monoclinic HfO2 in P21/c, No. 14, Mo interstitial, spin magnetic moments of 1 and 2 μB in charge states +3 and +2, respectively, metastable in charge state +3 by r2SCAN meta-GGA (remark: the host also self-traps holes; such values missed their lab check) -> luminescence band width at 0 K for capture of a hole by the defect with charge +2 0.50 eV